- SiO2(101) (α-cristobalite, 4.9 single silanols/nm²), reaction O-Mg(C5H5)* + H2O2 → O-Mg(OOH)* + CpH (co-reactant's ligand exchange; following O-H* + MgCp2 → O-Mg(C5H5)* + CpH; the grafted Mg is bonded to one O and one OH of the surface), cell area 1.63 nm²: transition-state theory on HSE06-D3(BJ)//r²SCAN+rVV10 with a ωB97M-V cluster correction (remark: r2SCAN+rVV10 missed its lab check on barriers; a lower path may exist; the products lie above the transition state) base-10 log of the elementary-step rate constant, in s⁻¹, from the adsorbed initial state at 400 °C 9.3